Simulation summary

KH2PO3S (No. 8) by r2SCAN => formation energy -1.66 eV per atom
ordered Hg0.5Cd0.5S0.75Te0.25 (No. 99) by PBEsol+D3(BJ) (remark: doubtful: it includes the strain energy of another functional's geometry) => formation energy -0.30 eV per atom
Ta4C3P (R-3m) by r2SCAN+SOC => formation energy -0.68 eV per atom
ordered In0.75Al0.25P0.5Sb0.5 (No. 38) by PBEsol => formation energy -0.15 eV per atom
C20H12I2N4O4 (No. 9) by HSE06+D3(BJ) (remark: doubtful: the cell isn't fully relaxed) => formation energy -0.11 eV per atom
MgRuAl (No. 38) by r2SCAN+D3(BJ)-ATM => formation energy -0.33 eV per atom
Mg2FePN4 (Fmm2) by PBEsol => formation energy -0.61 eV per atom
Co2Ti3Ge4 (No. 12) by r2SCAN (remark: doubtful: it includes the strain energy of another functional's geometry) => formation energy -0.44 eV per atom
ordered SrTa0.5Nb0.5NO2 (No. 103) by HSE06 => formation energy -2.46 eV per atom
Ga3NBi2 (No. 123) by PBEsol => formation energy 0.46 eV per atom
Co6PtGe4 (No. 156) by optB86b-vdW => formation energy -0.09 eV per atom
Sn3S2Te (No. 71) by PBEsol => formation energy -0.36 eV per atom